Calculated properties

Formula & Space group & System & Theory & Remark & Result \\
\hline
triclinic Zr₁₅VO₃₂ & #1 & - & r2SCAN+U, with HSE06's ε∞ & - & highest zone-centre phonon wavenumber with the longitudinal-optical (LO) correction 820 1/cm; birefringence Δn at zero frequency 0.593 \\
Zr2NbC3 & P-3m1 & - & DFT (r2SCAN) & - & theoretical bandgap energy 0.00 eV \\
trigonal Ba₃Si₆O₉N₄ & #143 & - & hybrid DFT (HSE06) & - & theoretical minimum direct band gap 6.33 eV; theoretical band gap with SOC 6.05 eV \\
rhombohedral TiTaN₂ & #166 & - & DFT (r2SCAN) & - & product of bulk resistivity and electron mean free path 5.5 10⁻¹⁶ Ω m²; ρλ figure of merit along the optimum axis 5.3 10⁻¹⁶ Ω m²; ρλ along the worst axis 5.9 10⁻¹⁶ Ω m²; current spin polarisation (positive for majority spin) 0.00 % \\
monoclinic Na₄GaAl₂Si₃O₁₂Br & #9 & (0 1 0) facet & DFT (r2SCAN) & perhaps lowered by a distortion & surface energy γ 1.28 J/m2 \\
orthorhombic Zr₃GeO & #63 & - & r2SCAN with the coupling to phonons & - & electronic heat capacity coefficient calculated with r2SCAN, after any correction for spin-orbit interaction 5.46 mJ/(mol K²) \\
rhombohedral Sc₈O₃N₂ & #166 & no spin & DFT (r2SCAN) & - & formation energy -2.11 eV per atom \\
Zn2GaPN4 & I-4 & - & hybrid DFT (HSE06) & - & aa component of the lattice thermal conductivity tensor at 300 K (phonon Boltzmann equation, DFT-HSE06) 43.07 W m⁻¹ K⁻¹; HSE06 phonon thermal conductivity in the b direction at 300 K from Boltzmann transport theory 43.07 W m⁻¹ K⁻¹; HSE06 lattice thermal conductivity κ_lat in the c direction at 300 K from the phonon Boltzmann equation 43.92 W m⁻¹ K⁻¹; MFP below which phonons contribute 50% of κ_lat at 300 K (HSE06, BTE) 293.3 nm; isotropic average of κl at 300 K in the absence of isotopic disorder (HSE06 Boltzmann transport calculation) 46.28 W m⁻¹ K⁻¹; τ_4ph⁻¹/τ_tot⁻¹ for heat-carrying phonons at T = 300 K (HSE06, Boltzmann equation) 3.4 % \\